Computed values

We ran transition-state theory on rev-vdW-DF2//r²SCAN+rVV10 on the reaction C2H5S2* + H* → ethanedithiol at a full inhibitor layer of 1,2-ethanedithiol (bound by ethanedithiol + OH* → C2H5S2* + H2O; 2.7 per nm²) on amorphous Al2O3 with 7.2 OH per nm² (1.11 nm² cell) (remark: r2SCAN+rVV10 missed its lab check on layers' densities and losses; one patch of a glass that a learned potential made; the reference surface relaxed to a lower form; the slab has a lower form) and found that its forward activation energy from the Arrhenius equation at 250 °C is 0.15 eV, its 250 °C rate constant in the forward direction, as log10(k/s⁻¹) is 11.8, its log10(k_rev/s⁻¹) at 250 °C is 9.8, its Arrhenius desorption energy E_des of the gaseous product, T = 250 °C is 0.92 eV and its log10 k_des (k_des in s⁻¹) for the gaseous product at 250 °C is 8.6.

When the reaction C2H2N3* + H* → triazole at a full inhibitor layer of 1,2,4-triazole (bound by triazole + OH* → C2H2N3* + H2O; 3.4 per nm²) on a-SiO2 with an OH site density of 4.1 sites/nm² (1.45 nm² surface unit cell) is calculated with transition-state theory on optB88-vdW//r²SCAN+rVV10 (remark: r2SCAN+rVV10 missed its lab check on layers' densities and losses; a lower path may exist; one patch of a glass that a learned potential made; the products lie above the transition state; the slab has a lower form), the forward activation energy from the Arrhenius equation at 250 °C is 0.97 eV and the 250 °C rate constant in the forward direction, as log10(k/s⁻¹) is 3.2.

When the reaction C6H13S* + H* → HexSH at a full inhibitor layer of hexanethiol (bound by HexSH + OH* → C6H13S* + H2O; 4.2 per nm²) on amorphous HfO2 with 6.7 OH per nm² (1.19 nm² cell) is calculated with transition-state theory on rev-vdW-DF2//r²SCAN+rVV10 (remark: r2SCAN+rVV10 missed its lab check on layers' densities and losses; one patch of a glass that a learned potential made), the forward activation energy from the Arrhenius equation at 250 °C is 0.24 eV, the 250 °C rate constant in the forward direction, as log10(k/s⁻¹) is 10.6, the log10(k_rev/s⁻¹) at 250 °C is 11.3, the Arrhenius desorption energy E_des of the gaseous product, T = 250 °C is 0.92 eV and the log10 k_des (k_des in s⁻¹) for the gaseous product at 250 °C is 9.9.

We ran transition-state theory on optB88-vdW//r²SCAN+rVV10 on the reaction C5HF6O2* + H* → Hhfac at a full inhibitor layer of hexafluoroacetylacetone (enol) (bound by Hhfac + NH2* → C5HO2F6* + NH3; 1.7 per nm²) on non-crystalline Si3N4 with 4.3 surface NH2 and 4.3 surface NH per square nanometer (1.16 nm² surface unit cell) (remark: r2SCAN+rVV10 missed its lab check on layers' densities and losses; its edge-sharing tetrahedra may be unusually reactive; one patch of a glass that a learned potential made; the slab has a lower form) and found that its forward activation energy from the Arrhenius equation at 250 °C is 3.59 eV, its 250 °C rate constant in the forward direction, as log10(k/s⁻¹) is -21.3, its log10(k_rev/s⁻¹) at 250 °C is 8.9, its Arrhenius desorption energy E_des of the gaseous product, T = 250 °C is 0.85 eV and its log10 k_des (k_des in s⁻¹) for the gaseous product at 250 °C is 9.3.

We ran transition-state theory on r²SCAN+rVV10 on the reaction 2 CH3S* → (CH3S)2 at a full inhibitor layer of methanethiol (bound by MeSH → CH3S* + ½ H2; 6.1 per nm²) on Cu(111) (clean surface) (1.48 nm² surface unit cell) (remark: this method missed its lab check on layers' densities and losses; with estimated vibrations) and found that its forward activation energy from the Arrhenius equation at 250 °C is 1.82 eV, its log10 of the forward pre-exponential factor (in s⁻¹) at 250 °C is 12.8, its 250 °C rate constant in the forward direction, as log10(k/s⁻¹) is -4.7, its log10(k_rev/s⁻¹) at 250 °C is 12.8, its Arrhenius desorption energy E_des of the gaseous product, T = 250 °C is 0.97 eV and its log10(A_des / s⁻¹) for the gaseous product at 250 °C is 17.8.

When the reaction C4H11OSi* → CH3* + C3H8OSi* at a full inhibitor layer of methoxytrimethylsilane (bound by SiMe3(OMe) → SiC4H11O* + ½ H2; 2.7 per nm²) on W(110) (clean surface) (1.48 nm² surface unit cell) is calculated with transition-state theory on r²SCAN+rVV10 (remark: this method missed its lab check on layers' densities and losses; other bonds change too; some of the layer's molecules broke further as it was packed), the forward activation energy from the Arrhenius equation at 250 °C is 1.04 eV, the log10 of the forward pre-exponential factor (in s⁻¹) at 250 °C is 13.1, the 250 °C rate constant in the forward direction, as log10(k/s⁻¹) is 3.0 and the log10 of the gross forward rate per site in s⁻¹ at 250 °C, not corrected for the reverse reaction is 3.0.